| crystal | symmetry | case | functional | remark | surface energy σ [J m-2] |
|---|---|---|---|---|---|
| ordered AgGaTe₁.₅S₀.₅(110) | C2 | - | r2SCAN+rVV10 | - | 0.42 |
| In3Al7Sb10 | Cm | (350) surface | r2SCAN+rVV10 | - | 0.63 |
| ordered InSb₀.₂₅As₀.₇₅(210) | Pmn2₁ | - | DFT (r2SCAN) | - | 0.45 |
| Sr₂SnSe₃(0001) | P-3m1 | - | DFT (r2SCAN) | may be polar | 1.43 |
| double perovskite tricalcium tellurate(112) | - | - | DFT (r2SCAN) | - | 1.34 |
| Ba6Ca6Mg(CO3)13 | R3 | (12-32) surface | DFT (r2SCAN) | perhaps lowered by a distortion | 0.70 |
| SrNiGa₃(112) | I4mm | spin polarization neglected | DFT (r2SCAN) | - | 0.93 |
| Al₁₄As₃P₁₁(41-50) | P3 | - | r2SCAN+rVV10 | - | 1.03 |
| Pr₃Ta₃N₈(001) | P2₁/c | - | DFT (r2SCAN) | - | 1.24 |
| HfTa₂Nb₂W₁₂Os₂(100) | Cmmm | - | DFT (r2SCAN) | - | 3.16 |
| Ti2SbN | Cmcm | (010) surface | DFT (r2SCAN) | - | 0.09 |
| GeMoO₄(110) | P2₁2₁2 | - | r2SCAN+U | - | 1.21 |
| LaB₂C(021) | Pbam | - | DFT (r2SCAN) | - | 1.27 |
| Ti₃Mo₂GeC₄(10-12) | P6₃/mmc | - | DFT (r2SCAN) | - | 2.21 |
| TiInB(0001) | P-6m2 | - | DFT (PBEsol) | - | 0.51 |
| Ni2B | Cmce | (010) surface, no spin | DFT (r2SCAN) | - | 2.59 |
| Pb15PdS32 | I4 | (112) surface | DFT (r2SCAN) | - | 0.28 |
| La₁₂AuTa₃O₂₈(011) | P2/m | - | DFT (r2SCAN) | - | 0.98 |
| BiRu₂O₆(0001) | P-31m | - | r2SCAN+rVV10 | - | 0.85 |
| Hf₄Zr₈C₈S₅(0001) | R3m | - | DFT (r2SCAN) | - | 0.05 |
| Mg₃In₄(11-20) | R-3 | - | r2SCAN+rVV10 | - | 0.61 |
| Ba4Zr3O9(TeO3) | R3m | (10-11) surface | DFT (r2SCAN) | - | 1.06 |
| Ti₂Be₂C₃(0001) | R-3m | - | DFT (r2SCAN) | - | 1.88 |
| Ca₂Fe₆O₁₁(10-14) | R32 | - | r2SCAN+U | may be polar | 1.22 |